First-principles data

formula; space group; system; functional; remark; net spin moment of the cell [μB]; largest spin moment on one atom [μB]
In2SrP2; P6_3/mmc, hexagonal; neutral Li at an interstitial site, 30-atom supercell; PBE+D3(BJ); doubtful; 0.215; 0.005
YCeAg2Se4; C2/m, monoclinic; neutral vacant Ag site, 32-atom supercell; DFT-PBEsol; -; 3; 0.782